{"formula": "monoclinic Bi5La6Se", "sg": "C2/m, No. 12", "xc": "r²SCAN+rVV10", "elastic constant (C46) [GPa]": 19.3}
{"formula": "Bi(N3)3", "sg": "P-1", "xc": "r²SCAN+rVV10", "elastic constant (C44) [GPa]": 14.5, "elastic constant (C55) [GPa]": 14.5, "elastic constant (C66) [GPa]": 13.1, "elastic constant (C14) [GPa]": 1.3, "elastic constant (C15) [GPa]": -2.4, "elastic constant (C16) [GPa]": -5.8}
{"formula": "orthorhombic AsGeTe", "sg": "Pnna, No. 52", "xc": "r²SCAN+rVV10", "elastic constant (C11) [GPa]": 65.6, "elastic constant (C12) [GPa]": 33.8, "elastic constant (C13) [GPa]": 14.3, "elastic constant (C22) [GPa]": 59.1, "elastic constant (C23) [GPa]": 4.7, "elastic constant (C33) [GPa]": 19.2}
{"formula": "monoclinic F5InSr", "sg": "C2/c, No. 15", "xc": "DFT (r2SCAN)", "elastic constant (C46) [GPa]": -9.7}